First-principles data

Task: estimate the GGA-PBEsol result for RbCsGeBr$_{4}$ (No. 107) (remark: doubtful: two programs disagree under PBEsol).
Answer: direction-averaged optical dielectric constant 5.335 and n$_{avg}$ (long-wavelength limit, mean over directions) 2.310

Task: estimate the HSE06 result for Ga$_{4}$Re$_{3}$MnSi$_{4}$ (No. 107).
Answer: calculated E$_{gap}$ 0.87 eV

Q: What does LDA give for ordered ZrS$_{1.5}$Te$_{0.5}$ (No. 156)?
A: The electronic density of states near the Fermi level (within about 0.2 eV) is 0.276 states/eV per atom, the isotropic shear modulus μ (Hill approximation) is 19.10 GPa, the Hill-averaged Young's modulus is 49.05 GPa, the C$_{11}$ is 111.5 GPa, the C$_{12}$ is 25.12 GPa and the C$_{13}$ is 15.62 GPa.

Task: estimate the r²SCAN0 result for Ga$_{2}$S$_{3}$ (No. 167).
Answer: calculated E$_{gap}$ 2.53 eV
In the lab, Ga2S3 (α, monoclinic, Cc) shows an optical gap of 3.44 eV.

Task: estimate the WC result for ordered NaCuSe$_{0.5}$Te$_{0.5}$ (No. 187).
Answer: E$_{form}$ -0.47 eV per atom

Q: What does HSE06 give for MnMo$_{2}$Ta (No. 71)?
A: The calculated E$_{gap}$ is 0.00 eV.

Q: What does PET-OMat-S (machine-learned potential) give for ZrNiGe (P4/nmm)?
A: The bulk modulus K is 145 GPa.

Task: estimate the r²SCAN result for SnTi$_{2}$O$_{6}$ (No. 46) (remark: without LO-TO splitting).
Answer: top zone-centre optical mode 973 cm⁻¹

Task: estimate the GW (G0W0@PBEsol) result for δ-WC (+6.75% shear strain between [0001] and [11-20]).
Answer: calculated E$_{gap}$ 0.00 eV
In experiments on unstrained WC (P-6m2), the band gap is 0 eV (a metal, no gap).

Q: What does r²SCAN give for NiBa$_{3}$O$_{4}$ (No. 167) (+2.4% uniaxial strain along [11-20])?
A: The lattice parameter a is 7.823 Å, the lattice parameter c is 16.57 Å, the ρ$_{calc}$ is 5.971 g/cc, the average nearest-neighbor distance is 2.271 Å, the shortest center-to-vertex distance in the Ni coordination polyhedron is 1.817 Å and the longest Ni–neighbour distance in the first coordination sphere is 1.825 Å.

Task: estimate the LDA result for YIn$_{3}$Sb$_{2}$Se$_{6}$ (No. 8) (remark: doubtful: it includes the strain energy of another functional's geometry).
Answer: E$_{form}$ -0.55 eV per atom

Q: What does MS0 give for Mg$_{3}$BN$_{3}$ (No. 123)?
A: The conduction-band effective mass is 0.30 m_0.